Crystal, Case, Theory, Remark, Result
non-crystalline Al2SiO5, "reaction Si-O + H2O → Si-OH + H-O of one molecule with one Si-O bond, a single typical 1.61 Å bond between the attacked Si (bound to 4 O) and the leaving O (bound to 2 Si, bond angle 144°)", PBE0-D3(BJ) on r2SCAN+rVV10 geometries, "barely checked against measurements; a learned potential made the glass; other bonds change too; probably about 0.2 eV too low, to judge by coupled cluster on molecules; the search is unsure in glasses with a metal; the highest of 2 saddles; includes the molecule's move from another atom, where it may react more easily; a higher saddle may lie on the way", activation barrier (from the molecule's lowest state beside the bond) 2.67 eV
bare Mo(110), "reaction BuSH → C4H9S* + H* (BuSH = butanethiol), 1.12 nm² cell", rev-vdW-DF2//r2SCAN+rVV10, r2SCAN+rVV10 missed its lab check on barriers, activation barrier (from the adsorbed state) 0.16 eV; transition-state energy (relative to the separated reactants) -1.70 eV
clean AlAs(110) surface, "reaction Al(CH3)3(g) → Al(CH3)2* + CH3* (dissociative adsorption; Al(CH3)2 goes to the As atom and CH3 to the Al atom) at two bonded surface atoms (bare Al and bare As), surface cell area 1.36 nm²", HSE06-D3(BJ)//r2SCAN+rVV10, r2SCAN+rVV10 missed its lab check on barriers, activation barrier (from the adsorbed state) 0.32 eV; transition-state energy (relative to the separated reactants) -1.50 eV; reverse barrier 0.34 eV; overall barrier (largest rise from any state to a later one) 0.32 eV
Si(100)-(2×1):F with one F per dimer atom, "etch step (*Si)SiF3 + HCl(g) → *SiH + SiClF3(g) (HCl breaking the last Si-Si back bond; once the site has reacted with 2 F2), 1.18 nm² supercell", HSE06-D3(BJ)//r2SCAN+rVV10 with a ωB97M-V cluster correction, r2SCAN+rVV10 missed its lab check on barriers, "activation barrier (from the adsorbed state) 1.97 eV; transition-state energy (relative to the separated reactants) 1.84 eV; overall barrier (largest rise from any state to a later one, desorption included) 1.97 eV"
α-cristobalite SiO2(101) with 4.9 single silanols per nm², "reaction O-H* + TiF4 → O-TiF3* + HF (first ligand exchange), 1.63 nm² cell", HSE06-D3(BJ)//r2SCAN+rVV10, r2SCAN+rVV10 missed its lab check on barriers, "activation barrier (from the adsorbed state) 0.83 eV; transition-state energy (relative to the separated reactants) -0.17 eV; reverse barrier (from the adsorbed products) 0.62 eV; overall barrier (largest rise from any state to a later one, desorption included) 0.83 eV"
hydroxylated alpha-Al2O3 (0001) surface with 15.3 bridging OH groups per square nanometre, "reaction O-H* + O-GaMe2* → (O)2GaMe* + CH4 (later ligand exchange; following O-H* + GaMe3 → O-GaMe2* + CH4; the grafted Ga is bonded to one O and one OH of the surface), surface cell area 1.37 nm²", rev-vdW-DF2//r2SCAN+rVV10, r2SCAN+rVV10 missed its lab check on barriers, activation barrier 1.25 eV; reverse barrier (from the adsorbed products) 1.86 eV
otherwise H-passivated Ge(110) surface, "reaction SiH3CH3(g) → SiH3* + CH3* (dissociative adsorption) at two bonded surface atoms (bare Ge and bare Ge), surface cell area 1.36 nm²", HSE06-D3(BJ)//r2SCAN+rVV10, r2SCAN+rVV10 missed its lab check on barriers, activation barrier (from the adsorbed state) 1.65 eV; transition-state energy (relative to the separated reactants) 1.09 eV; reverse barrier 2.78 eV; overall barrier (largest rise from any state to a later one) 1.65 eV
"fully strained Si0.75Ge0.25(001)-(2×1) on the Si lattice, H-covered, in-plane strain −1.0%", "reaction PH3(g) + H* → PH2* + H2(g) (exchange with a surface group; the two bonds swap partners) at a surface Si atom, surface cell area 2.36 nm²", rev-vdW-DF2//r2SCAN+rVV10, not checked against measurements; one random arrangement of the alloy, "activation barrier (from the adsorbed state) 2.01 eV; transition-state energy (relative to the separated reactants) 1.81 eV; reverse barrier (from the adsorbed products) 2.16 eV; overall barrier (largest rise from any state to a later one, desorption included) 2.01 eV"
"dimerized (100) face of Si0.5Ge0.5 (2×1 reconstruction, every dimer atom singly H-terminated)", "reaction Ge-H* + GeH4 → Ge-GeH3* + H2, 1.22 nm² surface unit cell", rev-vdW-DF2//r2SCAN+rVV10, r2SCAN+rVV10 missed its lab check on barriers; one random arrangement of the alloy, activation barrier (from the adsorbed state) 1.78 eV; transition-state energy (relative to the separated reactants) 1.58 eV
"(0001) surface of GaN, hydrogen-terminated away from the reaction site", "reaction AlCH3(g) + NH2* → NH(AlH(CH3))* (insertion in a surface bond) at a surface Ga atom, 0.75 ML H coverage, H on an adjacent Ga, 1.05 nm² surface cell", RPBE//r2SCAN+rVV10, not checked against measurements; a higher saddle may lie on the way; the surface rearranged as it relaxed, activation barrier (from the adsorbed state) 1.90 eV; transition-state energy (relative to the separated reactants) -1.11 eV; reverse barrier 1.48 eV
amorphous HfO2 surface with an OH density of 6.7 nm⁻², "reaction C3H9Si* + H2O → C3H10OSi + H* at a full inhibitor layer of hexamethyldisilazane (bound by SiMe3(NHSiMe3) + H* → SiC3H9* + SiC3H11N; 2.5 per nm²), 1.19 nm² surface unit cell", r2SCAN+rVV10, this method missed its lab check on layers' densities and losses; one patch of a glass that a learned potential made, activation barrier (from the adsorbed state) 2.12 eV; transition-state energy (relative to the separated reactants) 1.11 eV; reaction energy (from the separated reactants to the adsorbed products) -0.37 eV; reaction energy (from the separated reactants to the separated products) 0.43 eV; desorption energy of the gaseous product 0.80 eV
fluorosilicate glass (SiOF) with 7% F (modelled as Si36F8O68), "reaction Si-F + HCl → Si-Cl + HF of one molecule with one Si-F bond, at the bond with the lowest transition state found", r2SCAN+rVV10, "barely checked against measurements; the glass is a bond-switching model; probably about 0.2 eV too low, to judge by coupled cluster on molecules", activation barrier (from the molecule's lowest state beside the bond) 1.65 eV
β-Si3N4(0001) surface with 6.0 NH2/nm² and 6.0 NH/nm², "reaction N-TaCl4* + NH3 → N-TaCl3(NH2)* + HCl (co-reactant's ligand exchange; following N-H* + TaCl5 → N-TaCl4* + HCl; the grafted Ta is bonded to one N of the surface; one surface proton has also moved), surface cell area 1.50 nm²", r2SCAN+rVV10, this method missed its lab check on barriers; the saddle may be that of another motion, activation barrier (from the adsorbed state) 1.17 eV; transition-state energy (relative to the separated reactants) 0.25 eV; reverse barrier (from an intermediate) 0.45 eV
bare TiN(100), "reaction InCp → In* + C5H5* (InCp = (cyclopentadienyl)indium), 1.16 nm² cell", optB88-vdW//r2SCAN+rVV10, r2SCAN+rVV10 missed its lab check on barriers; a lower path may exist; its electronic state is in doubt, activation barrier (from the adsorbed state) 0.41 eV
six-coordinate site of α-AlF3(01-12), "ligand transfer F* + Zn(CH3)2 → CH3* + ZnF(CH3), which hands CH3 to a top Al atom (originally bonded to 6 F), surface unit cell of 1.92 nm²", rev-vdW-DF2//r2SCAN+rVV10, r2SCAN+rVV10 missed its lab check on barriers; a higher saddle may lie on the way; a lower path may exist; the barrier may be largely the molecule's release from another site; the saddle may be that of another motion, "activation barrier (from the adsorbed state) 1.91 eV; transition-state energy (relative to the separated reactants) 1.05 eV; reverse barrier (from the adsorbed products) 0.22 eV; overall barrier (largest rise from any state to a later one, desorption included) 1.91 eV"
non-crystalline CaMgSi2O6, "reaction Si-O + H2O → Si-OH + H-O of one molecule with one Si-O bond, for the bond with the lowest-energy transition state found", r2SCAN+rVV10, "barely checked against measurements; a learned potential made the glass; probably about 0.2 eV too low, to judge by coupled cluster on molecules; the search is unsure in glasses with a metal; includes the molecule's move from another atom, where it may react more easily", activation barrier (from the molecule's lowest state beside the bond) 0.39 eV
amorphous Ta2O5 with 4.7 OH per nm², "reaction Hf(OiPr)4 → Hf(OiPr)3* + OiPr* (Hf(OiPr)4 = tetraisopropoxohafnium), 1.27 nm² cell", HSE06-D3(BJ)//r2SCAN+rVV10, r2SCAN+rVV10 missed its lab check on barriers; crowded by its periodic images; one patch of a glass that a learned potential made; the adsorbed molecule has a nearly broken bond; the saddle may be that of another motion; the slab has a lower form, activation barrier (from the adsorbed state) 0.84 eV
hydroxylated m-ZrO2(-111) with 4.5 bridging OH/nm², "reaction RuCpEt(CO)2 → Ru(C5H5)(CO)2* + Et* (RuCpEt(CO)2 = dicarbonyl(cyclopentadienyl)(ethyl)ruthenium), 1.33 nm² surface unit cell", HSE06-D3(BJ)//r2SCAN+rVV10, r2SCAN+rVV10 missed its lab check on barriers; a higher saddle may lie on the way; a lower path may exist; the saddle covers only part of the step, activation barrier (from the adsorbed state) 2.07 eV; transition-state energy (relative to the separated reactants) 1.02 eV
phosphosilicate glass (PSG) with P:Si = 1:8 (Si32P4O74 model), "reaction P-O + HCl → P-Cl + H-O of one molecule with one P-O bond, for the bond with the lowest-energy transition state found", r2SCAN on r2SCAN+rVV10 geometries, "barely checked against measurements; the glass is a bond-switching model; probably about 0.2 eV too low, to judge by coupled cluster on molecules; a higher saddle may lie on the way", activation barrier (from the molecule's lowest state beside the bond) 1.55 eV